Computed values

Task: estimate the DFT (r2SCAN) result for WReO6 in P4/mmm (initial symmetry P4/mmm).
Answer: density of states within about 0.4 eV of the Fermi level 0.165 states/eV per atom

Task: estimate the SevenNet-l3i5 (machine-learned potential) result for InGaPBi in Cm.
Answer: bulk modulus 46 GPa